First-principles data

Compound	Space group	Case	Functional	Remark	Surface energy [J/m2]
Mg2CdZn2Se5	Imm2	(100) surface, 4.1 Å film	LDA	doubtful: it includes the strain energy of another functional's geometry	0.49
(110)-oriented Nb₂WMo surface	Fm3̄m	thickness t = 6.8 Å	SevenNet-0 (machine-learned potential)	-	2.91
Mn3ReO6	P21/c	(010) surface, 5.2 Å film	r²SCAN+rVV10	not the ground state; doubtful: it includes the strain energy of another functional's geometry	1.03
Rb2In2As2O	C2/m	(010) surface, 10.7 Å film	MACE-MPA-0 (machine-learned potential)	-	0.39
(110)-oriented SrAgBi surface	F4̄3m	thickness t = 7.5 Å	TM	doubtful: it includes the strain energy of another functional's geometry	0.69
(010)-oriented orthorhombic gadolinium fluoride surface	-	thickness t = 10.4 Å	SevenNet-l3i5 (machine-learned potential)	-	0.49
Ir	P63/mmc	(0001) surface, 15.5 Å film	r²SCAN+SOC	-	2.52
K2Li2ThS4	C2/m	(010) surface, 6.2 Å film	r²SCAN+SOC	doubtful: it includes the strain energy of another functional's geometry	0.76
(010)-oriented Ca₃Ga₂Ge₄ surface	C2/m	thickness t = 6.1 Å	PBEsol	-	0.89
(110)-oriented MgTiAuAg surface	F4̄3m	thickness t = 4.6 Å	MACE-MPA-0 (machine-learned potential)	-	0.99
Al5P2Sb3	R3m	(11-20) surface, 8.3 Å film	HSE06	-	0.59
HfPt2Si2	I4/mmm	(100) surface, 5.9 Å film	r2SCAN	-	1.47
(110)-oriented MgNbPt₂ surface	P4/mmm	thickness t = 4.0 Å	r²SCAN+SOC	doubtful: it includes the strain energy of another functional's geometry	1.99
(112̄0)-oriented In₃Te surface	R3̄m	thickness t = 6.2 Å	PET-MAD-S 1.6 (machine-learned potential)	-	0.32
(112̄0)-oriented GaAl₃As₃Sb surface	P3m1	thickness t = 10.2 Å	TPSS	doubtful: it includes the strain energy of another functional's geometry	0.50
(100)-oriented MgNiSn₂ surface	Cmmm	thickness t = 4.6 Å	HSE06	doubtful: it includes the strain energy of another functional's geometry	0.84